Simulation summary

Crystal; Space group; Case; Theory; Remark; Result
aqueous cleavage of the Si-O bond of Si-OH at a corner of the cage Si4O6, whose other corners bear H (a cluster model of SiO2) by HF; -; 1 M etchant, 3 more waters treated explicitly, associative channel; LC-ωPBE-D3(BJ)/SMD//B3LYP-D4; this method missed its lab check; Gibbs energy of the third transition state relative to the separated reactants (Si-O breaks, 25 °C) 44.0 kJ/mol
antipolar orthorhombic (Pbca) HfO2 with Y on 6.25% of the cation sites and P on 6.25% of the cation sites; -; stress-free, one quasi-random Hf28Y2P2O64 cell; r²SCAN+rVV10; -; "effective coordination number of O 3.0; mean bond length of O 2.055 Å"
4H-SiC; -; complex of a Si-on-C antisite and a substitutional Ti impurity at the Si site, 4H polytype, charge +3, spin 1/2, on the quasi-cubic site of C and the quasi-cubic site of Si, about Cs symmetry, nucleus: Si with 3 C at 1.78 to 1.88 Å and 1 Ti at 2.25 Å, 2.25 Å from the atom with the most spin; HSE06; "the ground state is unsure; the isotropic part lacks core polarization"; "isotropic ²⁹Si hyperfine coupling a 18.5 MHz; axial ²⁹Si hyperfine coupling b (A∥ = a + 2b) 3.37 MHz"
Si2N2O; Cmc21; vanadium (V, which isn't a vacancy) on Si's site, in its lowest form at each charge; r²SCAN; "the supercell may bias an open shell's anisotropy; not checked against measurements"; "slope of the formation energy with tensile biaxial strain in the (001) plane (charge 0) -112 meV/%; slope of the formation energy with tensile strain under uniaxial stress along [100] (charge 0) -68 meV/%"
SiH3Cl on Si-terminated NbSi2(10-12) with 9.1 Cl atoms per nm² preadsorbed; -; simulation cell of 1.53 nm² in the surface plane; rev-vdW-DF2; "the surface itself rearranges; the layer rearranges into a lower form than its reference; an adsorbed state may be short-lived; the layer has a lower arrangement that the search missed; the search may have missed a lower arrangement of the layer; may include a further rebuilding of the surface"; "Si-H bond length within the adsorbate 1.49 Å; Si-Cl bond length within the adsorbate 2.08 Å"
InP; P6_3mc; wurtzite-type crystal structure; PBEsol; -; "lattice constant a 4.149 Å; lattice constant c 6.811 Å"
HCl on Si-terminated IrSi(011) (cell axes b < a < c) pre-covered with 12.7 F/nm²; -; simulation cell of 1.57 nm² in the surface plane; optB88-vdW//rev-vdW-DF2; "the same calculation in rev-vdW-DF2 missed its lab check on clean surfaces; the surface itself rearranges; the layer rearranges into a lower form than its reference; the layer has a lower arrangement that the search missed; the search may have missed a lower arrangement of the layer; may include a further rebuilding of the surface; the layer is metastable"; "adsorption energy (negative if bound) -0.19 eV; change in adsorption energy from the clean surface (positive if weaker) 0.17 eV"
GeSe2 in the amorphous state; -; reaction Se-Se + HBr → Se-Br + H-Se of one molecule with one Se-Se bond, typical homopolar bond of 2.34 Å, target Se with 1 Se and 1 Ge neighbours, departing Se with 1 Se and 1 Ge neighbours, making 102° with the bond; r²SCAN+rVV10; a learned potential made the glass; "calculated gap of the cell at Γ (before the molecule comes) 1.01 eV; calculated gap of the cell at Γ (with the molecule beside it, before it reacts) 1.12 eV"
a-In-Zn-O (cation ratio In:Zn = 1:2); -; O atom (bonded to 1 In and 3 Zn at 1.96 to 2.19 Å), pristine, quenched model 6; r²SCAN with semicore states; "such values missed their lab check; a learned potential made the glass"; quadrupole coupling C_Q of ¹⁷O -2.02 MHz
clean (110) surface of Ta; -; "reaction WF5* → WF4* + F* (further dissociation; following WF6 → WF5* + F*; the grafted W is bonded to four Ta of the surface), 1.23 nm² slab cell"; r²SCAN+rVV10; "not checked against measurements; the starting surface has a lower form"; reverse barrier 1.19 eV
ZrSiO4; I4_1/amd; oxygen–silicon divacancy, charge -1, spin 1/2, about C1 symmetry, nucleus: Zr with 8 O at 1.92 to 2.38 Å, 4.51 Å from the atom with the most spin; DD-PBE0 on HSE06 geometries; "this charge is never the stable one; the sign means little, as η is near 1"; quadrupole coupling eQVzz/h of ⁹¹Zr 43.4 MHz
reaction Rh(EtCp)(cod)* → Rh(cyclo[C(CHCH3)CHCHCHCH])(cod)* + H* on Rh(211) precovered with 11.2 H per nm²; -; 1.78 nm² cell, cod: 1,5-cyclooctadiene; r²SCAN+rVV10//rev-vdW-DF2; "the same calculation in rev-vdW-DF2 missed its lab check on clean surfaces' barriers; the slab's lower magnetic state isn't used"; "energy of the transition state relative to the gas-phase reactant -2.36 eV; energy of the transition state less that on the clean surface, both relative to the gas 1.07 eV"
substitutional carbon (C_O) with additional fluorine near the a-SiO2/a-InGaZnO4 heterointerface; -; distance from interface 1 into the amorphous InGaZnO4: 5.4 Å; r²SCAN; "one site in one model; includes a wider rearrangement of the stack; a lower state of another sort isn't counted; an unsure charge correction; not checked against measurements"; "passivation reaction energy (negative if exothermic) exchanging atoms with F2 molecules (Fermi level at mid-gap of amorphous InGaZnO4) -4.88 eV; passivation reaction energy (negative if exothermic) from HF, releasing 1/2 H2 (Fermi level at mid-gap of amorphous InGaZnO4) -2.06 eV"
β-Ga2O3 (010) surface without adsorbates; -; "surface Ga atom (bonded to 3 O, and to Cl of the adsorbate; level with the adsorbate-free surface's top heavy atom) beside intact adsorbed MoO2Cl2, adsorbed at a surface density of 0.73 × 10¹⁴ per cm²"; HSE06 ΔSCF on r²SCAN+rVV10 geometries; "its lab check passed, but had no case like this; the surface is metastable, as it has a lower form; at best metastable, as a reacted form is lower"; core-level Ga 2p3/2 binding-energy shift (relative to the substrate's own line) 0.07 eV
amorphous Al2O3 between TaN(001) electrodes with 4.8 more O per nm²; -; "N atom (bonded to 6 Ta at 2.19 to 2.29 Å; 3.1 Å from the defect's centre; 2.3 Å into the electrode from the electrode's outer plane) at an N vacancy (in the electrode's outer plane) in a stack"; PBEsol ΔSCF on r²SCAN geometries; "atoms' shifts narrowly missed their lab check; one small model of the interface; the stack has a lower, rebuilt form"; "core-level N 1s binding-energy shift (relative to the same atom without the defect) -0.33 eV; initial-state part of the N 1s shift (relative to the same atom without the defect) -0.23 eV; final-state (screening) part of the N 1s shift (relative to the same atom without the defect) -0.10 eV"
bare Re(0001); -; ordered monolayer of the phosphonic acid C6H7O3P (R-PO(OH)2 → RPO3H* + ½ H2, R = phenyl), 3.81 molecules per nm², 2 per cell; rev-vdW-DF2; this kind of calculation missed its lab check; monolayer thickness (from the uncoated surface's top atom to the molecules', not counting H) 7.3 Å
clean (0001) surface of ruthenium; -; band of the antisymmetric C-H stretch of CH3 bonded to three Ru (2 modes per cell) at the reacting site after the step SiMe3* → SiMe2* + Me* (earlier: SiMe3(NMe2) dissociates at its bond to NMe2), lateral cell size 1.0 nm²; r²SCAN+rVV10; "such values missed their lab check in r2SCAN+rVV10; the product may have lower forms"; "harmonic wavenumber (intensity-weighted mean) 2858 cm-1; anharmonic wavenumber (Morse estimate) 2713 cm-1; harmonic wavenumber with D in place of H 2109 cm-1"
amorphous HfO2 with 6.7 OH per nm²; -; "surface Hf atom (bonded to 6 O, and to F of the adsorbate; 3.3 Å below the adsorbate-free surface's top heavy atom) beside intact adsorbed SF4, coverage 0.84 per nm²"; HSE06 ΔSCF on r²SCAN+rVV10 geometries; "its lab check passed, but had no case like this; one small patch, and a learned potential made the glass; less sure for a transition metal in a compound"; core-level Hf 4f7/2 binding-energy shift (relative to the substrate's own line) 0.37 eV
a shorted capacitor of wurtzite Al0.67Sc0.33N (0001) between Ti-ended TiN(111) electrodes; -; 8 cation planes thick, ordered alloy with zigzag chains of the rarer cation, rock-salt TiN strained to fit the film, single domain, with In in place of all the outermost cations at its top interface, polarized away from the top interface; RPBE on r²SCAN+rVV10 geometries; "the same calculation in HSE06 missed its lab check; the electrode is strained by up to 5.6%; an interface reacted"; "electron barrier (interface that the polarization points away from) 1.69 eV; electron barrier (interface that the polarization points toward) 1.48 eV; hole barrier (interface that the polarization points away from) 1.16 eV; hole barrier (interface that the polarization points toward) 1.37 eV"
a-In-Zn-O (cation ratio In:Zn = 1:3); -; "O atom (bonded to 1 In and 2 Zn; 1.86 Å from the defect) at an O vacancy holding two H (charge +2; as one H on metal and a hydroxyl; the missing O was bonded to 4 Zn; nearest metals Zn at 1.9 Å, Zn at 1.9 Å, Zn at 2.1 Å, Zn at 3.2 Å and Zn at 3.4 Å)"; r²SCAN; "such values missed their lab check; a learned potential made the glass"; "quadrupole coupling C_Q of ¹⁷O 4.27 MHz; field-gradient asymmetry η 0.43"
low-density a-InGaZnO4 (ρ = 5.53 g/cm³); -; "O atom (bonded to 1 In, 1 Ga and 2 Zn; 3.12 Å from the defect) at two interstitial H from a split H2 (charge 0; as one H on metal and a hydroxyl; the metals nearest to either H are Zn at 1.6 Å, Ga at 2.4 Å, Zn at 2.5 Å, Ga at 2.6 Å and Zn at 2.7 Å)"; LAK on r²SCAN geometries; "such values missed their lab check; a learned potential made the glass"; quadrupole coupling C_Q of ¹⁷O -4.30 MHz
gaseous GaMe3(OH2); -; name: aquatrimethylgallium; binary-encounter-Bethe (BEB) theory on G0W0 levels//ωB97X-D3(BJ); not checked against measurements; "total electron-impact ionization cross section at 10 eV 0.184 Å²; total electron-impact ionization cross section at 12 eV 0.763 Å²; total electron-impact ionization cross section at 15 eV 2.41 Å²; total electron-impact ionization cross section at 20 eV 5.97 Å²; total electron-impact ionization cross section at 30 eV 11.0 Å²; total electron-impact ionization cross section at 50 eV 15.1 Å²"
6-atom Zn cluster on α-cristobalite SiO2(101) at 4.9 F nm⁻²; -; unreacted on the surface; rev-vdW-DF2; "the same calculation in r2SCAN+rVV10 missed its lab check; a larger cell may hold a lower, longer shape; the flat form isn't level"; energy of the heaped or upright form less the flat-lying form -0.32 eV
H-covered C(111) diamond; -; reaction NH2(g) + H* → NH3(g) (abstraction by a radical) at a surface C atom, 0.88 nm² slab cell; HSE06-D3(BJ)//r²SCAN+rVV10 with a CCSD(T) cluster correction; not checked against measurements; "adsorption energy before reaction (negative if bound) -0.11 eV; reaction energy (from the separated reactants to the separated products) -0.29 eV; reaction energy (from the separated reactants to the adsorbed products, before desorption) -0.49 eV; desorption energy of the gaseous product 0.20 eV"